First-principles data

compound	symmetry	system	theory	remark	result
Se6Sn2Te	-	neutral Te on the Sn site in a sheet, calculated in a cell of 27 atoms	HLE17	-	IP 7.09 eV
GeS2	P42/nmc, no. 137	substitutional C impurity at the S site, 1 out of 16	r2SCAN+D3(BJ)	doubtful	maximum local spin moment 0.869 μ_B
CoPt3	Pm-3m, no. 221	substitutional Ti impurity at the Pt site, 1 out of 24	DFT (PBEsol)	doubtful	total spin moment per cell 19.65 μ_B
Pb5Se4Te	Immm, no. 71	(001) face, 10.9 Å thin film	DFT (LDA)	doubtful: it includes the strain energy of another functional's geometry	E_surf 0.64 J/m2
Ge3Ir2Ti3	P-62m, no. 189	(10-10) face, 18.3 Å thin film	hybrid DFT (HSE06)	doubtful: it includes the strain energy of another functional's geometry	E_surf 2.19 J/m2
GeI2La2	-	substitutional Se impurity at the I site in a sheet, 1 out of 14	DFT (LDA)	doubtful: it includes the strain energy of another functional's geometry	substitutional energy 0.99 eV
Mg2NiGa3	Cmcm	(010) surface, 4.2 Å film	HSE12	doubtful: it includes the strain energy of another functional's geometry	E_surf 1.19 J/m2
CaPt2In	P63/mmc	Cd substituting for Ca, 1 in 8	optB88-vdW	-	density of states N(E) averaged over approximately E_F ± 0.4 eV 0.402 states/eV per atom